DFT results

- Nowotny–Juza LiCdP: DFT (LDA) atomic volume 17.7 A^3/atom